triclinic Ni2AgF6 [#2] was studied in HSE, where its computed bandgap energy equals 1.92 eV.